First-principles data

We ran DFT-HSE06 on alpha-Ta2C (P-3m1) (remark: doubtful) and found that its mean Fermi velocity is 5.021 10⁵ m/s.

When PdZrSc2 (P4/mmm, tetragonal) ((001) biaxial strain, ε = -0.5%) is calculated with optB86b-vdW, the mean Fermi velocity is 2.905 10⁵ m/s.

When CsCl-type AlIr is calculated with SCAN+rVV10 (remark: doubtful), the mean Fermi velocity is 4.415 10⁵ m/s.

When RuW2Ta (Fm-3m, cubic) (at the lattice parameters of TaW2Ag) is calculated with DFT-HSE06 (remark: doubtful), the mean Fermi velocity is 4.458 10⁵ m/s.

When L12 uranium trialuminide (+0.75% strain applied along the [001] axis) is calculated with TM (remark: not the ground state; doubtful), the mean Fermi velocity is 2.507 10⁵ m/s.

When Ni2TaAl (P4/mmm, tetragonal) is calculated with LDA (VWN) (remark: doubtful), the mean Fermi velocity is 4.585 10⁵ m/s.

We ran rMS-RPBEl on Au2Nb (P6/mmm, hexagonal) (ε_biax = +3% in the (0001) plane, all other strains zero) (remark: doubtful) and found that its mean Fermi velocity is 5.581 10⁵ m/s.

When PtCu3 (Pm-3m) (+2% biaxial strain in the (110) plane, other dimensions held) is calculated with DFT-r2SCAN (remark: doubtful), the mean Fermi velocity is 5.674 10⁵ m/s.

When titanium tritelluride (TiTe3) (P4/mmm, tetragonal) (at the lattice parameters of SnTe3) is calculated with SCAN+rVV10 (remark: doubtful), the mean Fermi velocity is 7.858 10⁵ m/s.

We ran WC on GaMn2Re (Fm-3m, cubic) and found that its mean Fermi velocity is 2.561 10⁵ m/s.

We ran DFT (LDA) on Ba2ZnGa (Imm2) and found that its mean Fermi velocity is 3.868 10⁵ m/s.

We ran DFT-PBEsol on Ga3Y (Pm-3m, cubic) ((001) biaxial strain, ε = -3%) (remark: doubtful) and found that its mean Fermi velocity is 7.130 10⁵ m/s.

When TaRu (Cmcm) (on the lattice of TaCu) is calculated with r²SCAN+rVV10 (remark: doubtful), the mean Fermi velocity is 3.643 10⁵ m/s.

We ran DFT-PBEsol on PdNi2 (P-3m1) (+1.5% biaxial strain in the (0001) plane) and found that its mean Fermi velocity is 2.507 10⁵ m/s, its spin polarisation near the Fermi level is -77.78 %, its largest spin moment on one atom is 0.743 μB, its magnetocrystalline anisotropy (positive for an easy axis) is 0.125 meV/atom, its magnetocrystalline anisotropy per volume (positive for an easy axis) is 1.642 MJ/m³ and its orbital moment of the most magnetic element is 0.069 μB.

When MgGa2 (I4/mmm) is calculated with SCAN (remark: doubtful), the mean Fermi velocity is 11.46 10⁵ m/s.

When PbSe (Pm-3m) (at 4 GPa) is calculated with DFT-PBEsol, the mean Fermi velocity is 5.883 10⁵ m/s.